An In atom (neighbours O at 2.06, 2.13, 2.16, 2.17 and 2.25 Å; nearest metal Zn at 3.05 Å; 5.23 Å from the defect) at an O vacancy holding one H (charge 0; as H on metal; the missing O was bonded to 2 Ga and 1 Zn; nearest metals Ga at 1.7 Å, Zn at 1.9 Å, Ga at 2.3 Å, Zn at 3.0 Å and In at 3.4 Å) in In-Ga-Zn oxide (amorphous, 2:1:2 metal atomic ratio) was studied in LAK on r2SCAN geometries (remark: not checked against measurements; a learned potential made the glass; it may ionize in a larger cell; the isotropic part lacks core polarization; this form is never the stable one in HSE06), where its isotropic hyperfine constant A_iso of ¹¹⁵In equals 137 MHz, its weakest principal hyperfine coupling to the indium-115 nucleus equals 136 MHz, its intermediate-magnitude principal value of the ¹¹⁵In hyperfine tensor equals 136 MHz and its strongest principal hyperfine coupling to the indium-115 nucleus equals 138 MHz.

Within r2SCAN, an In atom (neighbours O at 2.06, 2.06, 2.14, 2.25 and 2.26 Å; nearest metal Ga at 2.89 Å; 2.01 Å from the defect) at an O vacancy with one H 3.4 Å away (charge 0; as H on metal; the missing O was bonded to 2 In and 2 Ga; the metals nearest to the vacant site are Ga at 1.9 Å, In at 2.0 Å, Zn at 2.2 Å, Ga at 2.9 Å and Zn at 3.7 Å) in In-Ga-Zn oxide (amorphous, 3:2:1 metal atomic ratio) (remark: not checked against measurements; a learned potential made the glass; this method's Ga and In couplings were 30 to 70% too small in two measured radicals; the isotropic part lacks core polarization; this form is never the stable one in HSE06) is found to have an isotropic hyperfine constant A_iso of ¹¹⁵In of 356 MHz, a weakest principal hyperfine coupling to the indium-115 nucleus of 332 MHz, an intermediate-magnitude principal value of the ¹¹⁵In hyperfine tensor of 336 MHz and a strongest principal hyperfine coupling to the indium-115 nucleus of 399 MHz.

Within r2SCAN, an In atom (neighbours O at 2.07, 2.12, 2.13, 2.16 and 2.34 Å; nearest metal Zn at 3.11 Å; 5.35 Å from the defect) at an O vacancy holding one H (charge 0; as H on metal; the missing O was bonded to 3 In; nearest metals In at 2.1 Å, In at 2.2 Å, In at 2.3 Å, Ga at 3.0 Å and Zn at 3.4 Å) in In-Ga-Zn oxide (amorphous, 4:2:3 metal atomic ratio) (remark: not checked against measurements; a learned potential made the glass; it may ionize in a larger cell; this method's Ga and In couplings were 30 to 70% too small in two measured radicals; the isotropic part lacks core polarization; this form is never the stable one in HSE06) is found to have an isotropic hyperfine constant A_iso of ¹¹⁵In of 122 MHz, a weakest principal hyperfine coupling to the indium-115 nucleus of 121 MHz, an intermediate-magnitude principal value of the ¹¹⁵In hyperfine tensor of 122 MHz and a strongest principal hyperfine coupling to the indium-115 nucleus of 123 MHz.

An In atom (neighbours O at 2.11, 2.14, 2.19, 2.21, 2.33 and 2.45 Å; nearest metal Ga at 3.04 Å; 4.19 Å from the defect) at an O vacancy holding one H (charge 0; as H on metal; the missing O was bonded to 2 Ga and 1 Zn; nearest metals Ga at 1.8 Å, Ga at 1.9 Å, Zn at 2.1 Å, Zn at 3.5 Å and In at 3.7 Å) in In-Ga-Zn oxide (amorphous, 1:4:1 metal atomic ratio) was studied in LAK on r2SCAN geometries (remark: not checked against measurements; a learned potential made the glass; it may ionize in a larger cell; the isotropic part lacks core polarization; this form is never the stable one in HSE06), where its isotropic hyperfine constant A_iso of ¹¹⁵In equals 51.3 MHz, its weakest principal hyperfine coupling to the indium-115 nucleus equals 50.7 MHz, its intermediate-magnitude principal value of the ¹¹⁵In hyperfine tensor equals 50.8 MHz and its strongest principal hyperfine coupling to the indium-115 nucleus equals 52.3 MHz.

Within LAK on r2SCAN geometries, an In atom (neighbours O at 2.00, 2.07, 2.16, 2.18 and 2.46 Å; nearest metal Ga at 3.09 Å; 5.09 Å from the defect) at an O vacancy holding one H (charge 0; as H on metal; the missing O was bonded to 2 In and 1 Ga; nearest metals Ga at 2.0 Å, In at 2.1 Å, In at 2.2 Å, In at 3.2 Å and Zn at 3.3 Å) in In-Ga-Zn oxide (amorphous, 1:2:1 metal atomic ratio) (remark: not checked against measurements; a learned potential made the glass; it may ionize in a larger cell; the isotropic part lacks core polarization; this form is never the stable one in HSE06) is found to have an isotropic hyperfine constant A_iso of ¹¹⁵In of 101 MHz, a weakest principal hyperfine coupling to the indium-115 nucleus of 98.0 MHz, an intermediate-magnitude principal value of the ¹¹⁵In hyperfine tensor of 99.0 MHz and a strongest principal hyperfine coupling to the indium-115 nucleus of 105 MHz.

Within LAK on r2SCAN geometries, an In atom (neighbours O at 2.06, 2.13 and 2.19 Å; nearest metal Ga at 3.12 Å; 2.06 Å from the defect) with the most spin in its sphere at an O vacancy (charge +1; the missing O was bonded to 1 In and 2 Ga; nearest metals In at 2.1 Å, Ga at 2.2 Å, Ga at 2.4 Å, Ga at 2.8 Å and Ga at 2.8 Å) in amorphous In-Ga oxide (In:Ga = 1:5) (remark: not checked against measurements; a learned potential made the glass; the isotropic part lacks core polarization; this form is never the stable one in HSE06) is found to have an isotropic hyperfine constant A_iso of ¹¹⁵In of 6928 MHz, a weakest principal hyperfine coupling to the indium-115 nucleus of 6838 MHz, an intermediate-magnitude principal value of the ¹¹⁵In hyperfine tensor of 6840 MHz and a strongest principal hyperfine coupling to the indium-115 nucleus of 7105 MHz.

Within HSE06 on r2SCAN geometries, an In atom (neighbours O at 2.12, 2.17, 2.18, 2.21, 2.22 and 2.32 Å; nearest metal In at 3.27 Å; 5.33 Å from the defect) at an O vacancy holding one H (charge 0; as H on metal; the missing O was bonded to 2 In and 1 Ga; nearest metals In at 2.0 Å, Ga at 2.2 Å, Ga at 2.9 Å, In at 3.3 Å and In at 3.6 Å) in amorphous indium-gallium oxide (3:1 In:Ga) (remark: not checked against measurements; a learned potential made the glass; it may ionize in a larger cell; this method's Ga and In couplings were 30 to 70% too small in two measured radicals; the isotropic part lacks core polarization; this form is never the stable one in HSE06) is found to have an isotropic hyperfine constant A_iso of ¹¹⁵In of 257 MHz, a weakest principal hyperfine coupling to the indium-115 nucleus of 254 MHz, an intermediate-magnitude principal value of the ¹¹⁵In hyperfine tensor of 254 MHz and a strongest principal hyperfine coupling to the indium-115 nucleus of 263 MHz.

Within LAK on r2SCAN geometries, an In atom (neighbours O at 2.03, 2.12, 2.13 and 2.29 Å; H at 1.88 Å; nearest metal In at 3.10 Å; 1.88 Å from the defect) at an O vacancy holding one H (charge 0; as H on metal; the missing O was bonded to 3 In; nearest metals In at 2.3 Å, In at 2.3 Å, In at 3.0 Å, Zn at 3.2 Å and Ga at 3.2 Å) in low-density a-InGaZnO4 (ρ = 4.75 g/cm³) (remark: not checked against measurements; a learned potential made the glass; the isotropic part lacks core polarization; this form is never the stable one in HSE06) is found to have an isotropic hyperfine constant A_iso of ¹¹⁵In of -62.2 MHz, a weakest principal hyperfine coupling to the indium-115 nucleus of -57.0 MHz, an intermediate-magnitude principal value of the ¹¹⁵In hyperfine tensor of -63.9 MHz and a strongest principal hyperfine coupling to the indium-115 nucleus of -65.7 MHz.